Simulation summary

Ca3Ag3Ga8 in Immm, (013) surface by r2SCAN → electron work function 3.32 eV
rhombohedral In1 Sb1 Te3 in R3m, (11$\bar{2}$0) facet by r2SCAN → γ$_{surf}$ 0.28 J m-2
tetragonal Cu1 Pd1 Sc2 in P4/mmm by r2SCAN → V/N 17.4 A^3/atom
Zn26SnO27 in F-43m by r2SCAN → electronic part of the relative permittivity at the r²SCAN level 6.53
tetragonal Ni1 Pt4 Zn3 in I4/mmm by r2SCAN → elongation of the Wulff shape 1, flatness of the crystal's equilibrium form 1.11, mean surface energy of the equilibrium morphology 1.675 J m-2, formation energy at a particle size of 5 nm -0.316 eV per atom, equilibrium morphology sphericity 0.93
LuCoB4 in Pbam by r2SCAN → enthalpy of formation -0.63 eV per atom
L10 FePd, (101) facet by RPBE → DFT (RPBE) adsorption energy for H* -0.27 eV, DFT (RPBE) adsorption energy for S* -1.595 eV, difference in energy of adsorption (H minus S) at the GGA-RPBE level 1.32 eV
orthorhombic La2 O4 Zn1 in Cmce by HSEsol → V/N 13.6 A^3/atom
Ti3VMo in C2/m, (001) surface by r2SCAN → electron work function 3.41 eV
double perovskite Ba$_2$DySbO$_6$ by r2SCAN → theoretical density 7.24 g/cm3, decomposition energy ΔE$_d$ (compound minus competing phases) -110 meV per atom [experimental value: density = 7.259 g/cm³ (cubic)]
NaLi2LaBi2 in P-3m1 by r²SCAN+rVV10 → magnetic moment 0.00 Bohr magnetons per atom
tetragonal Ag2 Si1 Te4 Zn1 in I$\bar{4}$2m, (101) facet by r²SCAN+rVV10 → γ$_{surf}$ 0.40 J m-2
monoclinic In1 S4 Sb1 in P2/m by r²SCAN+rVV10 → calculated direct gap E$_g$^dir 0.95 eV
orthorhombic Ge1 Ni2 in Pnma, (210) facet, ISPIN = 1 by r2SCAN → electron work function 4.87 eV
tetragonal Ag2 Ge1 Hg1 Te4 in I$\bar{4}$ by HSE06 → calculated energy gap 0.52 eV
Cu2RuO5 in I4mm by r²SCAN+U+rVV10 → magnetic moment 0.00 Bohr magnetons per atom